DFT (r2SCAN) run on Zr (space group P6_3/mmc, hexagonal), Ni_i diffusion finished: Ni magnetic moment at the saddle point = 0.0 Bohr magnetons, transition-state relaxation volume = 12.0 Å3, minimum Ni-Zr distance at the transition state = 2.32 Å